{"compound": "NaInSi2O6 clinopyroxene", "system": "Al replacing Si, 1 in 8", "method": "r2SCAN+rVV10", "M_tot per cell [μB]": 1, "maximum spin magnetic moment on a single atom [μB]": 0.642}
{"compound": "β-Al2TiO5", "space_group": "Cmcm", "system": "C substituting for O (next to 3 Al and 1 Ti), 1 in 30", "method": "r²SCAN", "M_tot per cell [μB]": 2, "maximum spin magnetic moment on a single atom [μB]": 1.019}
{"compound": "tetragonal Ag2MnGeS4", "space_group": "I-4, No. 82", "system": "neutral interstitial Cu, 32-atom cell", "method": "HSE06", "remark": "doubtful", "M_tot per cell [μB]": 0.000, "maximum spin magnetic moment on a single atom [μB]": 4.417}
{"compound": "monoclinic RaCuB2O5", "space_group": "C2, No. 5", "system": "neutral B vacancy, 27-atom cell", "method": "r²SCAN", "M_tot per cell [μB]": 4, "maximum spin magnetic moment on a single atom [μB]": 0.807}